{"compound": "W3TaGeSi7", "space_group": "Cm", "system": "+3% uniaxial deformation along [010]", "method": "r2SCAN meta-GGA", "remark": "doubtful: the average over energy may be far from the value at the Fermi level itself, and can even change the other way", "density of electronic states g(E) within roughly 0.4 eV on either side of the Fermi level [states/eV per atom]": 0.191}
{"compound": "Sn4SSeTe6", "space_group": "P3m1", "system": "on the lattice of Mo4SSeTe6", "method": "rev-vdW-DF2", "density of electronic states g(E) within roughly 0.4 eV on either side of the Fermi level [states/eV per atom]": 0.614}
{"compound": "Ir3WO8", "space_group": "C2/m", "system": "-1.5% isotropic strain within the (100) plane", "method": "DFT (PBE)", "density of electronic states g(E) within roughly 0.4 eV on either side of the Fermi level [states/eV per atom]": 0.411}
{"compound": "Pt2MoTaSe8", "space_group": "P-6m2", "system": "+1.6% uniaxial deformation along [1-100]", "method": "DFT-LDA", "density of electronic states g(E) within roughly 0.4 eV on either side of the Fermi level [states/eV per atom]": 0.551}
{"compound": "MoW2Nb", "space_group": "Pm", "method": "SCAN", "density of electronic states g(E) within roughly 0.4 eV on either side of the Fermi level [states/eV per atom]": 0.412}
{"compound": "BiGaPt2Mn2", "space_group": "R3m", "system": "moments aligned ferromagnetically", "method": "SCAN", "density of electronic states g(E) within roughly 0.4 eV on either side of the Fermi level [states/eV per atom]": 0.531, "spin polarization ratio near the Fermi energy [%]": -12.77, "largest local magnetic moment (spin contribution) [Bohr magnetons]": 4.113}
{"compound": "Ta2La3N3O4", "space_group": "I-4m2", "method": "r2SCAN meta-GGA", "density of electronic states g(E) within roughly 0.4 eV on either side of the Fermi level [states/eV per atom]": 0.256}
{"compound": "Al10NbW", "space_group": "P312", "method": "RPBE", "remark": "doubtful", "density of electronic states g(E) within roughly 0.4 eV on either side of the Fermi level [states/eV per atom]": 0.293}
{"compound": "SiWO5", "space_group": "Amm2", "method": "DFT (PBE)", "density of electronic states g(E) within roughly 0.4 eV on either side of the Fermi level [states/eV per atom]": 0.167}
{"compound": "Al2RuLa3O9", "space_group": "P4/mmm", "method": "DFT (PBE)", "density of electronic states g(E) within roughly 0.4 eV on either side of the Fermi level [states/eV per atom]": 0.193}
{"compound": "SnW3S7Se", "space_group": "P3m1", "method": "DFT-LDA", "density of electronic states g(E) within roughly 0.4 eV on either side of the Fermi level [states/eV per atom]": 0.090}
{"compound": "Nb7TaN8", "space_group": "Fmm2", "system": "-3% uniaxial deformation along [001]", "method": "DFT (PBEsol)", "remark": "doubtful: the average over energy may be far from the value at the Fermi level itself, and can even change the other way", "density of electronic states g(E) within roughly 0.4 eV on either side of the Fermi level [states/eV per atom]": 0.111}
{"compound": "Mg2La", "space_group": "P6_3/mmc", "system": "constrained to the CaMg2 lattice", "method": "WC", "density of electronic states g(E) within roughly 0.4 eV on either side of the Fermi level [states/eV per atom]": 1.102}
{"compound": "SbB5P6", "space_group": "Amm2", "method": "r2SCAN+rVV10", "density of electronic states g(E) within roughly 0.4 eV on either side of the Fermi level [states/eV per atom]": 0.281}
{"compound": "Sn3Sb4", "space_group": "Fd-3m", "system": "at 3 GPa", "method": "BLYP", "density of electronic states g(E) within roughly 0.4 eV on either side of the Fermi level [states/eV per atom]": 0.640}
{"compound": "Ta3Hf2V3C8", "space_group": "Pm", "system": "+3% isotropic strain within the (100) plane", "method": "DFT (PBE)", "density of electronic states g(E) within roughly 0.4 eV on either side of the Fermi level [states/eV per atom]": 0.493, "direction-averaged in-plane stress σip (positive for tension) [GPa]": 16.39}
{"compound": "CrCoO4", "space_group": "Cmcm", "method": "r2SCAN meta-GGA", "density of electronic states g(E) within roughly 0.4 eV on either side of the Fermi level [states/eV per atom]": 0.451, "spin polarization ratio near the Fermi energy [%]": -5.96, "largest local magnetic moment (spin contribution) [Bohr magnetons]": 1.728}
{"compound": "TiNb3O8", "space_group": "C222", "method": "DFT (PBE)", "density of electronic states g(E) within roughly 0.4 eV on either side of the Fermi level [states/eV per atom]": 0.368}
{"compound": "Ni6Fe5Mn", "space_group": "P4/mmm", "system": "constrained to the MnPt5Ni6 lattice", "method": "DFT (PBEsol)", "density of electronic states g(E) within roughly 0.4 eV on either side of the Fermi level [states/eV per atom]": 0.953, "spin polarization ratio near the Fermi energy [%]": -57.59, "largest local magnetic moment (spin contribution) [Bohr magnetons]": 3.503}
{"compound": "Ga6SbBi5", "space_group": "Cm", "system": "-4.5% uniaxial strain along [010], other dimensions held", "method": "r2SCAN meta-GGA", "density of electronic states g(E) within roughly 0.4 eV on either side of the Fermi level [states/eV per atom]": 0.055}
{"compound": "Rh2Mn2SbAs3", "space_group": "Pm", "method": "RPBE", "density of electronic states g(E) within roughly 0.4 eV on either side of the Fermi level [states/eV per atom]": 0.595, "largest local magnetic moment (spin contribution) [Bohr magnetons]": 1.792}
{"compound": "NbSeS", "space_group": "P-3m1", "system": "constrained to the MoSeS lattice", "method": "revTPSS", "density of electronic states g(E) within roughly 0.4 eV on either side of the Fermi level [states/eV per atom]": 0.742}
{"compound": "WSnSe5", "space_group": "Pmn2_1", "system": "at a pressure of 2.5 GPa", "method": "DFT (PBE)", "density of electronic states g(E) within roughly 0.4 eV on either side of the Fermi level [states/eV per atom]": 0.532}
{"compound": "HfZrSi4", "space_group": "C2/m", "method": "WC", "density of electronic states g(E) within roughly 0.4 eV on either side of the Fermi level [states/eV per atom]": 0.288}